Computed values

Q: What does LDA give for LaSeO3F (P-1)?
A: The hole effective mass mh* harmonically averaged over directions is 2.278 m0.

Task: estimate the r2SCAN+D3(BJ)-ATM result for In2Al3P3As2 (Imm2).
Answer: hole effective mass mh* harmonically averaged over directions 0.271 m0

Q: What does mTASK give for Cs₃Ag₂Cl₃I₂ (#139)?
A: The hole effective mass mh* harmonically averaged over directions is 0.644 m0.

Q: What does r2SCAN give for Pb3Hg3SeS5 (Cm) (remark: doubtful)?
A: The hole effective mass mh* harmonically averaged over directions is 0.892 m0.

Task: estimate the r2SCAN+D3(BJ)-ATM result for ScIn₂AlN₄ (#160) (remark: doubtful).
Answer: hole effective mass mh* harmonically averaged over directions 0.622 m0

Task: estimate the PBEsol result for Ca₂Nb₂O₇ (#12) (remark: doubtful).
Answer: hole effective mass mh* harmonically averaged over directions 1.782 m0

Task: estimate the r2SCAN result for Y₂ScAlO₆ (#14).
Answer: hole effective mass mh* harmonically averaged over directions 1.079 m0

Q: What does r2SCAN+D3(BJ) give for BaLaNO (#29) (remark: doubtful: it relaxed to a cell whose proportions differ from the given one's by over 8%)?
A: The hole effective mass mh* harmonically averaged over directions is 1.687 m0.

Task: estimate the HISS result for Pb₆S₂Te₃Se (#8).
Answer: hole effective mass mh* harmonically averaged over directions 0.146 m0 and ΔE_mix vs. P-3m1 Pb₃STe₂ and P-3m1 Pb₃SSe₂ 5.317 meV/atom

Q: What does r2SCAN give for FrSeO₂F (#11) (remark: doubtful: the cell isn't fully relaxed)?
A: The hole effective mass mh* harmonically averaged over directions is 3.682 m0.

Task: estimate the v2-sregTM result for HfTeSCl₂ (#8).
Answer: hole effective mass mh* harmonically averaged over directions 0.658 m0 and median optical transition energy 4.388 eV

Q: What does r2SCAN+D4 give for Al₅GaSi₆P₆ (#8)?
A: The hole effective mass mh* harmonically averaged over directions is 0.317 m0 and the ΔE_mix vs. R3m AlSiP and R3m GaSiP is -2.547 meV/atom.